- W2C [P-31m], Ti migration by the interstitial mechanism: RPBE on r²SCAN geometries (remark: not checked against measurements) migration barrier (in all three dimensions) 1.27 eV, solution energy at the highest saddle (against bulk Ti) 5.53 eV
- gas-phase reaction of a free electron with CF3CH=CHF to produce the negative ion CF3CHCH⁻ and one F atom, parent molecule: (E)-1,3,3,3-tetrafluoropropene: r²SCAN-D4//ωB97X-D3(BJ) (remark: not checked against measurements) thermochemical threshold energy at 0 K 3.79 eV
- clean cobalt (0001) surface, reaction [C2H3O2]* + Hf(NMe2)4 → NMe2* + [C2H3O2]Hf(NMe2)3* (Hf(NMe2)4 = tetrakis(dimethylamido)hafnium) at a full inhibitor layer of acetic acid (bound by AcOH → C2H3O2* + ½ H2; 6.8 per nm²), surface cell area 1.47 nm², p = 10 Pa: transition-state theory on optB88-vdW//r²SCAN+rVV10 (remark: not checked against measurements; from a constrained structure, not a true saddle; the final products' energy is unknown; with estimated vibrations) log10 of the net rate per site in s⁻¹, ignoring competing reactions (150 °C) -33.4, log10 of the net rate per site in s⁻¹, ignoring competing reactions (250 °C) -28.1, log10 of the net rate per site in s⁻¹, ignoring competing reactions (350 °C) -24.4
- an isolated pair of neutral Al and Rb atoms, lowest electronic state found, spin-unrestricted: scalar-relativistic CCSD(T) (remark: unlike r2SCAN's) net number of unpaired spins (0.25 Å apart) 0.00, net number of unpaired spins (0.4 Å apart) 0.00, net number of unpaired spins (0.6 Å apart) 2, net number of unpaired spins (0.7 Å apart) 2, net number of unpaired spins (0.8 Å apart) 2
- V-doped 2H-MoS2 (P63/mmc) with 2% of Mo sites substituted (3.7×10²⁰ cm⁻³), bulk layered material, ordered neutral dopants, lattice constants fixed at pristine r2SCAN+rVV10 values, SOC neglected: LAK on r²SCAN+rVV10 geometries (remark: not checked against measurements) Fermi level below the valence band edge (undoped host with as many holes in rigid bands) 0.243 eV, density of states at the Fermi level (undoped host with as many holes in rigid bands) 2.3e+21 per eV per cm³
- ion-pair production in the gas phase (e + WCl2Br2 → WCl2Br⁺ + Br⁻ + e): CCSD(T)//ωB97X-D3(BJ) (remark: not checked against measurements; a ground state's spin is unsure) thermochemical threshold energy at 0 K 8.04 eV
- amorphous SiO2 with 4.1 OH per nm², reaction [CH3O3S]* + MoO2Cl2 → Cl* + [CH3O3S]MoO2Cl at a full inhibitor layer of methanesulfonic acid (bound by MeSO3H + OH* → CH3SO3* + H2O; 3.4 per nm²), 1.45 nm² cell, gas at 10 Pa: transition-state theory on HSE06-D3(BJ)//r²SCAN+rVV10 (remark: not checked against measurements; an unconfirmed saddle; one patch of a glass that a learned potential made; the slab has a lower form; with estimated vibrations) Arrhenius activation energy of the reaction from the adsorbed state (400 °C) 1.68 eV, log10 of the rate constant of the reaction from the adsorbed state in s⁻¹ (400 °C) -0.2, log10 of the reverse rate constant in s⁻¹ (400 °C) 5.2, log10 of the reaction probability per collision (400 °C) -12.4
- formation of the H2O⁺/HfF4⁻ ion pair in electron collisions with free HfF4(OH2) molecules: B2GP-PLYP-D3(BJ)//ωB97X-D3(BJ) (remark: not checked against measurements) thermochemical threshold energy at 0 K 12.84 eV
- clean copper (111) surface, reaction PhSH → SPh* + H* (by S-H scission; PhSH = benzenethiol), A = 0.88 nm² per cell: optB88-vdW//r²SCAN+rVV10 (remark: not checked against measurements) reaction energy (from the separated reactants to the adsorbed products) -1.49 eV
- a-InZnO (In:Zn = 5:1), In atom (bonded to 6 O; 2.62 Å from the defect) at interstitial H (charge -1; as H on metal; nearest metals In at 1.8 Å, In at 2.6 Å, In at 2.7 Å, In at 3.0 Å and In at 3.1 Å): r2SCAN (remark: such values missed their lab check, which had only other elements; a learned potential made the glass; usually not the lowest form at this charge) quadrupole coupling C_Q of ¹¹⁵In -312 MHz, field-gradient asymmetry η 0.74
- initially bare Si(100), with buckled dimers (p(2×2)), after adsorbing 5.1 H per nm², removal of one surface atom as SiH(g), 1.18 nm² cell: rev-vdW-DF2//r²SCAN+rVV10 (remark: not checked against measurements; an upper bound) removal energy (at the easiest site found, with any ligands taken from the surface) 6.31 eV
- D8m W5Si3: PBEsol (remark: not checked against measurements) squared Drude plasma energy (along a) 13.6 eV², squared Drude plasma energy (along c) 12.1 eV²
- bare Pt(111), one impact of a neutral 6.8 eV Xe atom, incident at 30° from the normal, on a line that passes 0.41 Å from Pt at the top and 0.81 Å from Pt 2.3 Å below the top, slab at 0 K, at the moment of the greatest force on the projectile: r²SCAN molecular dynamics (remark: one trajectory, not a mean) force on the projectile 18.1 eV/Å, distance from the projectile to the nearest Pt atom 2.06 Å, depth of the projectile (below the host's highest atom, negative above it) -1.87 Å, kinetic energy of the projectile 1.20 eV
- bare tetragonal W2N(001), of the β-Mo2N type, reaction H2 → H* + H* (with one H going to the surface's N), A = 1.46 nm² per cell: RPBE//r²SCAN+rVV10 (remark: not checked against measurements; its electronic state is in doubt; the slab has a lower form) reaction energy (from the separated reactants to the adsorbed products, with the surface annealed) -0.18 eV
- 2H-AlN, point defect La_Al: HSE06 zero phonon line (electron capture at charge +1) 5.02 eV, relaxation energy (electron capture at charge +1) 0.79 eV, mean phonon energy (electron capture at charge +1) 74 meV, lower bound on the Huang Rhys factor (electron capture at charge +1) 10.7, classical barrier to nonradiative capture (electron capture at charge +1) 5.66 eV, emission peak if radiative (electron capture at charge +1) 4.23 eV
- Al [Fm-3m], Si-F pair (Si on Al's site and F off-centre on a vacant Al site), 108-site supercell, 4.11 Å apart, on lattice sites 2.82 Å apart, sharing no host neighbours, F beside 3 Al: r2SCAN shortest F-Al distance 1.95 Å, displacement of F off the lattice site 1.53 Å